When 1T-PtSe2 (P-3m1, No. 164) (lattice parameters set to PtS2 values) is calculated with DFT (LDA), the DOS near EF (about ±0.2 eV) is 0.282 states/eV per atom and the Fermi velocity averaged over the Fermi surface is 4.282 10⁵ m/s.
When cubic ZrN is calculated with revPBE, the DOS near EF (about ±0.2 eV) is 0.332 states/eV per atom and the Fermi velocity averaged over the Fermi surface is 10.19 10⁵ m/s.
When Ag3Sn (Pm-3m) is calculated with DFT-PBE, the DOS near EF (about ±0.2 eV) is 0.312 states/eV per atom and the Fermi velocity averaged over the Fermi surface is 11.37 10⁵ m/s.
We ran SCAN on tetragonal LiBe2Ge2 (P4/nmm, No. 129) (remark: doubtful) and found that its DOS near EF (about ±0.2 eV) is 0.208 states/eV per atom.
When B2 TiCo (Pm-3m) is calculated with SCAN, the DOS near EF (about ±0.2 eV) is 0.558 states/eV per atom, the Fermi velocity averaged over the Fermi surface is 4.452 10⁵ m/s, the spin polarisation in the vicinity of the Fermi level is 54.91 % and the highest spin moment of any atom is 1.391 Bohr magnetons.
When tetragonal Ti2CoCu (P4/mmm, No. 123) ((100)-plane biaxial strain: -1%) is calculated with DFT-PBEsol, the DOS near EF (about ±0.2 eV) is 1.283 states/eV per atom, the spin polarisation in the vicinity of the Fermi level is 2.13 % and the highest spin moment of any atom is 0.564 Bohr magnetons.
When α-Sn (Fd-3m) (+0.5% biaxial strain in the (001) plane) is calculated with PBE+D3(BJ), the DOS near EF (about ±0.2 eV) is 0.067 states/eV per atom, the E(ε) − E(0) is 0.320 meV atom⁻¹ and the mean in-plane stress σ∥ (positive = tensile) is 0.270 GPa.
When tetragonal NaSnSb (P4/nmm, No. 129) is calculated with WC (remark: doubtful), the DOS near EF (about ±0.2 eV) is 0.388 states/eV per atom.
When orthorhombic Pd3Ag2CuSn2 (Pmm2, No. 25) is calculated with DFT-r2SCAN, the DOS near EF (about ±0.2 eV) is 0.349 states/eV per atom.
When orthorhombic PbSi3C2Ge2 (Cmm2, No. 35) is calculated with r²SCAN+rVV10, the DOS near EF (about ±0.2 eV) is 0.254 states/eV per atom.
We ran revPBE on AuAgHg6 (R-3m) and found that its DOS near EF (about ±0.2 eV) is 0.320 states/eV per atom.
When rock-salt VC (Fm-3m) is calculated with DFT-PBE, the DOS near EF (about ±0.2 eV) is 0.546 states/eV per atom and the Fermi velocity averaged over the Fermi surface is 4.779 10⁵ m/s.